At the r2SCAN+rVV10//rev-vdW-DF2 level, *CH3OH → *CH2OH + *H over Ru(0001) (remark: the same calculation in rev-vdW-DF2 missed its lab check) shows a barrier height from the adsorbed reactant to the transition state of 0.64 eV and an apparent activation energy relative to the gas-phase reactant of -0.27 eV.